Computed values

Co (P63/mmc), interstitial B at the prismatic ⟨a⟩ edge dislocation, Burgers vector 1/3⟨11-20⟩, line along [0001], glide plane (1-100), one defect per 8.2 Å of line | RPBE | distance between B and its closest neighboring atom at the core 1.94 Å | q_Löwdin(B) at the dislocation core -1.19 e | Hirshfeld magnetic moment of B at the dislocation core 0.10 Bohr magnetons | distance from the dislocation core center to the most stable site 1.0 Å | excess Voronoi cell volume at its preferred segregation site in the solute-free core 5.0 %